Computed values

Calculations on MgRhCuZn in Pmmm with optPBE-vdW yield a calculated band gap of 0.0 eV. Calculations on InLa2Te in Pmmm, no. 47 with SCAN+rVV10 yield a density of states within about 0.2 eV of the Fermi level of 0.785 states/eV per atom, a mean Fermi velocity of 3.552 10⁵ m/s and an energy relative to the Cmcm structure of 83.92 meV/atom. Calculations on Rh2Pd7 in Fmmm with r2SCAN meta-GGA (remark: doubtful) yield a shear modulus (Hill average) of 78.49 GPa, a Young's modulus (Hill average) of 207.2 GPa, a Poisson's ratio (Hill average) of 0.320, a longitudinal speed of sound in a polycrystal of 5.007 km/s, a transverse speed of sound in a polycrystal of 2.576 km/s and an elastic Debye temperature of 349.6 K. With r2SCAN meta-GGA, we obtain for SnNiAu2 in R3m, no. 160 (shear strain of +5.4% between the [1-100] and [0001] directions) a density of states within about 0.2 eV of the Fermi level of 0.521 states/eV per atom, a mean Fermi velocity of 6.500 10⁵ m/s, an energy relative to the unstrained cell of 2.238 meV/atom and a shear stress of 0.803 GPa. With MACE-MPA-0 (machine-learned potential), we obtain for AlNbHf2 in Cmcm, no. 63 a formation energy of -0.2 eV per atom. With MACE-MPA-0 (machine-learned potential), we obtain for CdHg3S4 in P-43m (on the lattice of MgHg3S4) a shear modulus (Hill average) of 13.61 GPa, a Young's modulus (Hill average) of 37.86 GPa, an elastic constant C11 of 66.03 GPa, an elastic constant C12 of 53.76 GPa, an elastic constant C44 of 23.02 GPa and a Poisson's ratio (Hill average) of 0.391. With DSH, we obtain for C4H5N3O5 in P-1, no. 2 (-3.6% biaxial strain parallel to (001), zero out-of-plane strain) a calculated band gap of 5.2 eV. Calculations on CoTl2LiF6 in C2/c, no. 15 with r2SCAN meta-GGA yield a net magnetic moment of 0.0 μB per atom. Calculations on Li2SnGeS4 in Cm with SCAN+rVV10 yield a mean electron effective mass of 0.42 electron masses. Calculations on VInSrF6 in P312, no. 149 with HSE06 hybrid DFT yield a calculated band gap of 3.5 eV. Calculations on PtRu4 in Immm, no. 71 with r2SCAN meta-GGA yield a formation energy of 0.0 eV per atom. With HSE06 hybrid DFT, we obtain for MgSc2N in P63/mmc a density of states within about 0.2 eV of the Fermi level of 0.680 states/eV per atom. With r2SCAN meta-GGA, we obtain for Ni7Hg in Fm-3m (remark: doubtful) a longitudinal speed of sound in a polycrystal of 5.251 km/s, a transverse speed of sound in a polycrystal of 2.732 km/s and an elastic Debye temperature of 399.9 K. Calculations on Hf2SnSe6 in C2/m (+5.4% shear strain between [010] and [100]) with B3PW91 yield a calculated smallest direct gap of 1.683 eV. Experimentally, unstrained SnAu (B8_1, P63/mmc) has a band gap of 0 eV (a metal, no gap). With PBEsol+D3(BJ), we obtain for NiAs-type SnAu (+2% isotropic strain within the (0001) plane) a calculated band gap of 0.0 eV. With GGA-PBEsol, we obtain for HgZn5Se3Te3 in P3m1, no. 156 (shear strain of +6.75% between the [11-20] and [1-100] directions) (remark: doubtful: the gap is so narrow that the bands may be crossed or inverted) a calculated smallest direct gap of 0.060 eV. With HSE06 hybrid DFT, we obtain for SrPdAs in P-6m2 a calculated band gap of 0.0 eV. Calculations on AgSnLaN in Cmcm, no. 63 with SevenNet-l3i5 (machine-learned potential) (remark: without LO-TO splitting) yield a highest zone-center phonon frequency of 340 cm⁻¹. Calculations on Ni2Se3 in Cmcm with HSE06 hybrid DFT yield an onset of strong absorption (10 per μm) of 1.706 eV, a reflectance at 589 nm of 39.65 %, a refractive index at 589 nm of 3.894, an extinction coefficient at 589 nm of 1.362, a refractive index at 193 nm of 1.763 and an extinction coefficient at 193 nm of 1.579. With PET-OMAD-S (machine-learned potential), we obtain for Sc4SbTe4 in C2/m (+1% uniaxial strain along [001]) a volume of 27 Å³ per atom. With TASK, we obtain for NaScSSe in R3m a calculated band gap of 2.3 eV. With HSE06 hybrid DFT, we obtain for SnRhTe in P21/c, no. 14 a calculated band gap of 0.6 eV. Calculations on MnNb7 in I4/mmm, no. 139 with GGA-PBEsol (remark: without LO-TO splitting) yield a highest zone-center phonon frequency of 247 cm⁻¹. With MACE-MPA-0 (machine-learned potential), we obtain for MoTiHfS6 in R3, no. 146 (remark: doubtful: it includes the strain energy of another functional's geometry) a formation energy of -1.1 eV per atom.